DFT results

Cu₅Co₃PtNi in P4mm; LDA; calculated VBM–CBM gap 0.00 eV
V₂MoO₈ in C2/m; LDA; D(E) averaged from about 0.4 eV below to about 0.4 eV above E_F 0.177 states/eV per atom
Ti₅Se₄ in I4/m, at 7.5 GPa; SOGGA; D(E) averaged from about 0.2 eV below to about 0.2 eV above E_F 0.636 states/eV per atom
ordered ZnS₀.₂₅Se₀.₅Te₀.₂₅ in R3m; r²SCAN; heat of formation -0.77 eV per atom
HfSn₃S₆Te₂ in P3m1; rSCAN; D(E) averaged from about 0.4 eV below to about 0.4 eV above E_F 0.180 states/eV per atom
Ba2UZnO6 in Fm-3m, +4.5% biaxial strain in the (001) plane; PBEsol; volume per atom 15.3 A^3/atom
C₁₀H₅ClF₂N₂OS in P1̄; rVV10; heat of formation -0.33 eV per atom
Fe₇Ni in Pmmm; PBEsol; magnetization M 2.12 μB/atom